First-principles data

[rigid-ion Morse (force field)] CoMgO₂ (P3m1, trigonal) (remark: not the ground state): C44 = 40.01 GPa
[MACE-MPA-0 (machine-learned potential)] ordered Ga₀.₅In₀.₅P₀.₂₅Sb₀.₇₅ (R3m, rhombohedral): C44 = 18.44 GPa
[PET-OMat-S (machine-learned potential)] CdO₂SeZr (P4/mmm, tetragonal): C44 = 17.03 GPa, Poisson's ratio (Hill) = 0.291
[PET-MAD-S 1.6 (machine-learned potential)] ordered In₁.₅Al₁.₅NSb₂ (P3m1, trigonal): C44 = 21.00 GPa, Poisson's ratio (Hill) = 0.335, longitudinal wave velocity of the polycrystalline aggregate = 4.115 km/s, transverse sound velocity v_t of the polycrystalline aggregate = 2.049 km/s, Θ_D (elastic) = 234.0 K
[SevenNet-0 (machine-learned potential)] EuF₂S₂Zr (P4mm, tetragonal): C44 = 44.78 GPa
[PET-MAD-S 1.6 (machine-learned potential)] Al₂CuIr (P4/mmm, tetragonal): C44 = 116.5 GPa, Poisson's ratio (Hill) = 0.271, longitudinal wave velocity of the polycrystalline aggregate = 5.229 km/s, transverse sound velocity v_t of the polycrystalline aggregate = 2.930 km/s, Θ_D (elastic) = 410.4 K
[EAM (force field)] Pt6CuAl (P4/mmm): C44 = 86.09 GPa, Poisson's ratio (Hill) = 0.377, longitudinal wave velocity of the polycrystalline aggregate = 4.355 km/s, transverse sound velocity v_t of the polycrystalline aggregate = 1.935 km/s, Θ_D (elastic) = 266.8 K
[MACE-MPA-0 (machine-learned potential)] BiLi₂O₆V (R3, rhombohedral): C44 = 18.85 GPa, Poisson's ratio (Hill) = 0.307, longitudinal wave velocity of the polycrystalline aggregate = 4.607 km/s, transverse sound velocity v_t of the polycrystalline aggregate = 2.430 km/s, Θ_D (elastic) = 360.0 K
[MACE-MPA-0 (machine-learned potential)] ordered Sr₀.₅Ca₀.₅HfO₃ (P4/mmm, tetragonal): C44 = 66.04 GPa
[DFT-PBE] bcc Nb: C44 = 15.09 GPa; vs expt.: C44 = 28.7 GPa (bcc, single crystal, adiabatic)
[SevenNet-0 (machine-learned potential)] Co₂Ni₂RuSi₁₀ (R-3m, rhombohedral): C44 = 21.76 GPa
[PET-OMat-S (machine-learned potential)] As₄CMoV₄ (P3m1, trigonal): C44 = 141.9 GPa, Poisson's ratio (Hill) = 0.250, longitudinal wave velocity of the polycrystalline aggregate = 6.445 km/s, transverse sound velocity v_t of the polycrystalline aggregate = 3.722 km/s, Θ_D (elastic) = 509.7 K
[PET-OMAD-S (machine-learned potential)] As₅Ga₄In₃Sb₂ (R3m, rhombohedral): C44 = 23.49 GPa, Poisson's ratio (Hill) = 0.284, empirical Vickers hardness estimate = 3.933 GPa, longitudinal wave velocity of the polycrystalline aggregate = 3.963 km/s, transverse sound velocity v_t of the polycrystalline aggregate = 2.176 km/s, Θ_D (elastic) = 241.4 K
[SevenNet-0 (machine-learned potential)] HfN₃TaZr (P3m1, trigonal): C44 = 115.9 GPa, Poisson's ratio (Hill) = 0.381, longitudinal wave velocity of the polycrystalline aggregate = 5.876 km/s, transverse sound velocity v_t of the polycrystalline aggregate = 2.573 km/s, Θ_D (elastic) = 382.3 K
[SevenNet-l3i5 (machine-learned potential)] ordered In₁.₅Al₀.₅PBi (R3m, rhombohedral): C44 = 11.69 GPa, Poisson's ratio (Hill) = 0.367, longitudinal wave velocity of the polycrystalline aggregate = 3.147 km/s, transverse sound velocity v_t of the polycrystalline aggregate = 1.442 km/s, Θ_D (elastic) = 153.7 K
[DFT-PBEsol] HgZnSeTe (R3m): C44 = 16.11 GPa, Poisson's ratio (Hill) = 0.343, longitudinal wave velocity of the polycrystalline aggregate = 3.204 km/s, transverse sound velocity v_t of the polycrystalline aggregate = 1.566 km/s, Θ_D (elastic) = 171.8 K
[DFT-PBE] delta-HfN: C44 = 119.0 GPa, Poisson's ratio (Hill) = 0.256, longitudinal wave velocity of the polycrystalline aggregate = 5.908 km/s, transverse sound velocity v_t of the polycrystalline aggregate = 3.384 km/s, Θ_D (elastic) = 492.6 K; vs expt.: C44 = 150 GPa (rock salt), Poisson's ratio = 0.25 (cubic), Debye temperature = 421 K (B1, calorimetric, computed per mole of metal atoms only, low-temperature specific heat)
[PET-OMat-S (machine-learned potential)] CoCu₃ (R-3m, rhombohedral): C44 = 48.41 GPa, Poisson's ratio (Hill) = 0.330, longitudinal wave velocity of the polycrystalline aggregate = 5.077 km/s, transverse sound velocity v_t of the polycrystalline aggregate = 2.557 km/s, Θ_D (elastic) = 377.7 K
[vdW-DF2] ordered Cd₀.₅Zn₀.₅O (P3m1, trigonal) (remark: doubtful): C44 = 23.95 GPa, Poisson's ratio (Hill) = 0.370, longitudinal wave velocity of the polycrystalline aggregate = 4.979 km/s, transverse sound velocity v_t of the polycrystalline aggregate = 2.260 km/s, Θ_D (elastic) = 303.9 K
[GFN1-xTB (tight binding)] 4H-Ge (P63/mmc): C44 = 27.77 GPa, Poisson's ratio (Hill) = 0.308, empirical Vickers hardness estimate = 4.630 GPa, longitudinal wave velocity of the polycrystalline aggregate = 4.727 km/s, transverse sound velocity v_t of the polycrystalline aggregate = 2.489 km/s, Θ_D (elastic) = 285.8 K; vs expt.: Ge (Fd-3m): Poisson's ratio = 0.28, longitudinal speed of sound = 5.41 km/s; Ge (cubic, Fd-3m): transverse speed of sound = 3.207 km/s (0 K); Ge (diamond, Fd-3m): Vickers hardness = 780 kgf/mm², Debye temperature = 360 K (mean value)
[DFT-PBE] In2GaAlSe6 (P-6m2) (remark: doubtful): C44 = 27.20 GPa, Poisson's ratio (Hill) = 0.350, longitudinal wave velocity of the polycrystalline aggregate = 3.964 km/s, transverse sound velocity v_t of the polycrystalline aggregate = 1.903 km/s, Θ_D (elastic) = 216.6 K
[PET-MAD-S 1.6 (machine-learned potential)] Al₃AsN₂ (P3m1, trigonal): C44 = 67.61 GPa
[PET-MAD-S 1.6 (machine-learned potential)] HgZnSSe (P3m1): C44 = 17.01 GPa, Poisson's ratio (Hill) = 0.342, longitudinal wave velocity of the polycrystalline aggregate = 3.618 km/s, transverse sound velocity v_t of the polycrystalline aggregate = 1.774 km/s, Θ_D (elastic) = 204.5 K
[SevenNet-l3i5 (machine-learned potential)] ZnSnO3 (R32): C44 = 44.96 GPa, Poisson's ratio (Hill) = 0.355, longitudinal wave velocity of the polycrystalline aggregate = 5.773 km/s, transverse sound velocity v_t of the polycrystalline aggregate = 2.738 km/s, Θ_D (elastic) = 401.6 K